- diamond (carbon), hafnium substitutional (Hf_C), charge -1, spin 1/2, about D2d symmetry, nucleus: C with 4 C at 1.49 to 1.57 Å, 2.6 Å from the atom with the most spin, mean of 8 alike: HSE06 isotropic HFCC for ¹³C 60.1 MHz, ¹³C anisotropic hyperfine parameter b (A∥ = a + 2b) 0.91 MHz, Voronoi spin population of the atom 0.017 electrons, Ns↑ − Ns↓ in the atom's PAW sphere 0.007 electrons, p-orbital spin population in the atom's PAW sphere 0.004 electrons